## amorphous SiO2 with 4.1 OH per 100 Å² of surface, reaction O-H* + HfCp(NMe2)3 → O-Hf(C5H5)(NMe2)2* + HNMe2 (HfCp(NMe2)3 = (cyclopentadienyl)tris(dimethylamido)hafnium) at a full inhibitor layer of (dimethylamino)trimethylsilane (bound by SiMe3(NMe2) + H* → SiC3H9* + C2H7N; 2.8 per nm²), less one molecule per cell,, 1.45 nm² cell, gas at 10 Pa
transition-state theory on rev-vdW-DF2//r2SCAN+rVV10 results
remark: not checked against measurements; one patch of a glass that a learned potential made; the slab has a lower form; with estimated vibrations
Arrhenius activation energy at 250 °C, relative to the adsorbed state: 0.20 eV
log10 of the first-order rate constant for reaction of the adsorbed species, in s⁻¹, at 250 °C: 9.5
log10 of the rate constant of the reverse reaction in s⁻¹ at 250 °C: 12.2
log10 of the reaction probability per surface collision at 250 °C: -4.0